Computed values

## CdSr2O3 (P-3m1, trigonal)
HSE12 results
calculated bandgap energy: 4.0 eV

## Cu2Al2SO3 (Cm)
DFT-PBEsol results
bulk modulus: 142 GPa

## Nb2Hf2CN3 (P4mm, tetragonal)
r2SCAN+rVV10 results
ΔH_f: -1.5 eV atom⁻¹

## Cd2La2CuAgP4 (Cm), on the lattice of Mg2La2CuAgP4
DFT (r2SCAN) results
remark: without LO-TO splitting
highest optical phonon frequency at Γ: 319 cm-1

## BaHSI (P63mc, hexagonal)
hybrid DFT (HSE06) results
ΔH_f: -1.5 eV atom⁻¹

## Al2Ga2BP5 (R3m, rhombohedral)
DFT-PBEsol results
ΔH_f: -0.3 eV atom⁻¹

## Au5SiSb (P4/mmm, tetragonal)
MACE-MPA-0 (machine-learned potential) results
G_H: 11.86 GPa
E_Hill: 34.24 GPa
C11: 119.6 GPa
C12: 93.18 GPa
C13: 93.17 GPa
C33: 120.0 GPa

## TaNbAsBi (Pmm2)
PET-OMAD-S (machine-learned potential) results
remark: without LO-TO splitting
highest optical phonon frequency at Γ: 252 cm-1

## ZrOSe (P4/nmm, tetragonal)
hybrid DFT (HSE06) results
calculated bandgap energy: 1.3 eV

## PbGeSi4 (Cm, monoclinic)
DFT (r2SCAN) results
ΔH_f: 0.2 eV atom⁻¹

## V2MgS6 (C2/m, monoclinic)
DFT (r2SCAN) results
lowest ω_opt(Γ) (< 0 if imaginary): 86.65 cm-1

## GaMn3N (P-4m2, tetragonal), on the lattice of Mn3AgN
DFT (r2SCAN) results
DOS within ~0.4 eV of E_F: 0.496 states/eV per atom
maximum zone-centre phonon frequency ω_max of the modelled cell: 579.8 cm-1
largest atomic spin magnetic moment: 3.469 μ_B
expt.: unstrained GaMn3N (cubic, Pm-3m): ordered moment = 2.34 μB (for Mn, 4.2 K)

## SnGe4C (I-4m2, tetragonal), at 3 GPa
mBEEF results
V/N: 20 A^3/atom

## PtAlSn (F-43m)
DFT-PBEsol results
remark: doubtful
DOS within ~0.4 eV of E_F: 0.379 states/eV per atom

## PtTa3Hf2 (R-3m, rhombohedral)
DFT-PBEsol results
DOS within ~0.2 eV of E_F: 0.695 states/eV per atom
G_H: 81.21 GPa
E_Hill: 213.3 GPa
C11: 289.8 GPa
C12: 117.9 GPa
C13: 146.4 GPa

## CdNaKTe2 (I-4m2, tetragonal)
DFT-PBEsol results
lowest ω_opt(Γ) (< 0 if imaginary): 50.50 cm-1

## ordered Cs0.5Na0.5MgAs (P4mm, tetragonal), on the lattice of CsNaMg2P2
AM05 results
calculated bandgap energy: 0.9 eV

## RbF2 (I4/mmm, tetragonal)
hybrid DFT (HSE06) results
V/N: 20 A^3/atom

## Au2In2BiSb (P-4m2)
DFT-PBEsol results
DOS within ~0.2 eV of E_F: 0.361 states/eV per atom

## NiMn2Co (P4/mmm, tetragonal), on the lattice of CoPt2Ni
SevenNet-l3i5 (machine-learned potential) results
remark: without LO-TO splitting
highest optical phonon frequency at Γ: 210 cm-1

## CsKAl2Pb2 (P4mm)
DFT (r2SCAN) results
bulk modulus: 15 GPa

## Ta2P3 (P-6m2, hexagonal)
PET-MAD-S 1.6 (machine-learned potential) results
bulk modulus: 147 GPa

## alpha-cristobalite GeO2, +3% biaxial strain in the (110) plane, other dimensions held
PBE0 results
calculated bandgap energy: 6.2 eV
expt.: unstrained GeO2 (rutile, P42/mnm): optical gap = 5.35 eV (direct-allowed transition)

## GeSi5C5Sn (P3m1, trigonal), -0.8% biaxial strain in the (0001) plane
SCAN results
calculated bandgap energy: 0.0 eV